Q: What does r2SCAN+rVV10 give for Ti$_{3}$AlC$_{2}$(0001)/cubic GaN(111)A?
A: The shortest distance across is 1.97 Å and the interface dipole is -1.41 eV.

Q: What does r2SCAN with HSE06 band edges give for MoSi$_{2}$ on AlP(110) (remark: this method failed a lab check: a barrier's change between two contacts on one III–V crystal; this method failed a lab check: a barrier's change between two nitrides or other such compounds on Si or Ge)?
A: The electron barrier is 0.744 eV and the hole barrier is 1.51 eV.

Task: estimate the r2SCAN+rVV10 with HSE06 band edges result for CaO(100) covered by V$_{3}$Si(100) (remark: this method failed a lab check: a barrier's change between two metals on one substrate).
Answer: electron barrier 1.60 eV and hole barrier 3.71 eV

Task: estimate the HSE06 with r2SCAN's spin-orbit shift result for PdS$_{2}$/MoSTe bilayer.
Answer: calculated lower sheet's gap 1.49 eV and calculated upper sheet's gap 2.21 eV

Q: What does r2SCAN give for tetragonal Ca$_{2}$BeN$_{2}$ (I4/mmm, No. 139)?
A: The bulk modulus is 93 GPa.

Task: estimate the r2SCAN+rVV10 result for Ti$_{3}$Al(0001)/MgBr$_{2}$(0001).
Answer: shortest distance across 3.33 Å and interface dipole 1.04 eV

Q: What does HSE06 + spin-orbit coupling give for an In$_{0.25}$Ga$_{0.75}$As$_{0.8125}$P$_{0.1875}$/AlAs heterostructure on a (001) GaAs substrate?
A: The electron barrier from the first layer into the second is 0.243 eV, the hole barrier from the first layer into the second is 0.563 eV, the calculated first layer's gap is 1.17 eV and the calculated second layer's gap is 1.97 eV.

Task: estimate the r2SCAN+rVV10 result for Pnnm RuAs2(010) on Pm-3m K3AuO(110).
Answer: work of separation 0.519 J/m², shortest distance across 3.34 Å and interface dipole 3.06 eV